rearranged form of bare β-Si3N4(0001), after replacing 2 N by 3 O at 2.7 places per nm², in-plane supercell area: 1.50 nm2 | r2SCAN+rVV10 (remark: a rebuilt layer, which a real surface needn't reach) | Q_Bader (mean, before modification) of surface Si that ends up bonded to 1 added O 3.17 e | ⟨q_Bader⟩ after modification, surface Si coordinated by 1 added O 3.21 e | initial mean bond distance to back-bonded N neighbours, intact bonds, for surface Si that takes up 1 added O 1.749 Å | mean Si–N back-bond length after modification, intact back bonds of surface Si bonded to 1 added O 1.731 Å
bare W(110) substrate, ordered monolayer of the sulfonic acid C4H10O3S (R-SO3H → RSO3* + ½ H2, R = butyl), 2-molecule cell, 4.04 molecules/nm² | rev-vdW-DF2 (remark: this kind of calculation missed its lab check) | monolayer thickness (top atom of the uncoated surface to top atom of the molecules, excluding H) 7.1 Å
O vacancy with added Cl near the amorphous SiO₂/amorphous InGaZnO₄ interface (model 2), 2.3 Å into the a-InGaZnO₄ from interface 1 | HSE06 (remark: one site in one model) | net spin moment, q = +1 0.00 μ_B | nearest-neighbor distance of the Cl atom, to Zn, charge state +1 2.334 Å | partial charge of the chlorine atom from intrinsic atomic orbitals, charge state +1 -0.23 e
unpassivated, adsorbate-free Si(001) surface, 2×1, reaction Sn (adatom) + Si (top layer) → Sn (top layer) + Si (adatom) (an adatom's exchange into the top layer), 2.36 nm² simulation cell | transition-state theory on HSE06-D3(BJ)//r2SCAN+rVV10 (remark: not checked against measurements; a bare dimer is flat rather than buckled in some state; a structure isn't fully relaxed; its electronic state is in doubt) | log10 of the rate constant in s⁻¹ at 400 °C 2.8 | log10 of the rate constant in s⁻¹ at 600 °C 5.1 | log10 of the rate constant in s⁻¹ at 800 °C 6.6 | log10 of the rate constant in s⁻¹ at 1000 °C 7.6
adsorbate-free GaAs(110), reaction Sb (adatom) + As (top layer) → Sb (top layer) + As (adatom) (an adatom's exchange into the top layer), 1.35 nm² simulation cell | r2SCAN+rVV10 (remark: not checked against measurements) | ΔrE 0.52 eV
alpha-quartz SiO2 [P3221], Pt migration by the interstitial mechanism, path: the lowest for long-range travel along one line, charge 0 | r2SCAN (remark: a rival form or path lies close; not checked against measurements) | energy barrier to migration with the cell volume changed hydrostatically by -1.5% 0.470 eV | energy barrier to migration with the cell volume changed hydrostatically by +1.5% 0.466 eV | hopping barrier for (001) biaxial strain of -2% 0.508 eV | hopping barrier for (001) biaxial strain of +2% 0.440 eV | activation energy for migration in the most favorable orientation, uniaxially stressed along [100] to -1% strain 0.473 eV | activation energy for migration in the most favorable orientation, uniaxially stressed along [100] to +1% strain 0.465 eV
Si(100)-(2×1), with one H on each dimer atom, etch step (*Si)2(*SiH)SiF + HF(g) + H2O(g) → (*Si)2SiF2 + *SiH2 + H2O(g) (HF breaking the Si-Si dimer bond, with H2O as the proton's relay; doped with As; As in place of a subsurface Si, two bonds from the site), 1.18 nm² cell | HSE06-D3(BJ)//r2SCAN+rVV10 (remark: a state is metallic, and so sensitive to the k-mesh; its electronic state is in doubt; its k-points omit Γ, so the gap may be too wide; the saddle covers only part of the step) | calculated thin-slab bandgap (transition state, surface states included) 0.00 eV
gas-phase reaction Si(NMe2)3(OiPr) → Si(NMe2)2(OiPr) + NMe2 | PBE0-D3(BJ) | interatomic distance from silicon to the nitrogen atom of the leaving ligand in the reactant 1.718 Å | sum of Wiberg-Mayer bond orders to the leaving ligand 0.81 | relaxed force constant of the breaking bond 419 N/m | sum of Bader atomic charges over the leaving ligand in the reactant -0.79 e | vertical electronic dissociation energy (unrelaxed fragments) 419 kJ/mol
clean ruthenium (0001) surface, reaction TiCl4 → TiCl4* (between the inhibitors) at a full inhibitor layer of bis(dimethylamino)dimethylsilane (bound by SiMe2(NMe2)2 → SiC6H17N2* + ½ H2; 1.9 per nm²), 1.57 nm² periodic slab model | r2SCAN+rVV10 (remark: not checked against measurements; other bonds change too; the inhibitors move aside, over an unknown barrier) | reaction energy from the separated reactants to the adsorbed products -2.30 eV
clean copper (111) surface, reaction Ru(EtCp)2 → Ru(EtCp)* + EtCp* (Ru(EtCp)2 = bis(ethylcyclopentadienyl)ruthenium) at a full inhibitor layer of 1,3-dimethylimidazol-2-ylidene (bound by IMe → C5H7N2* + ½ H2; 3.4 per nm²), 10 Pa gas pressure, 1.48 nm² cell | transition-state theory on rev-vdW-DF2//r2SCAN+rVV10 (remark: not checked against measurements; a surface atom is drawn up, over an unknown barrier; from a constrained structure, not a true saddle; the final products' energy is unknown; with estimated vibrations) | log10 of the net rate per site in s⁻¹ at 150 °C, ignoring competing reactions -39.8 | log10 of the net rate per site in s⁻¹ at 250 °C, ignoring competing reactions -32.3 | log10 of the net rate per site in s⁻¹ at 350 °C, ignoring competing reactions -27.2
P21/c Hf₀.₅Zr₀.₅O₂ with 12.5% of the cations replaced by Lu, charge-balanced by O vacancies at 3.12% site concentration, zero external stress, random alloy modelled by one Hf₁₄Zr₁₄Lu₄O₆₂ SQS | PBEsol (remark: not checked against measurements) | total energy difference with respect to the polar Pca2_1 polymorph -37.9 meV per formula unit
Al-terminated RuAl(100) slab with one Mo atom substituted for Al in its uppermost atomic plane | rev-vdW-DF2 (remark: this method missed its lab check on pure metals; magnetic, but relaxed without spin) | substitutional formation energy E_form (Mo supplied by solid molybdenum, Al removed to solid aluminum) 2.17 eV | segregation energy relative to the equivalent site 5.8 Å below the surface (negative if this site is favored) 1.56 eV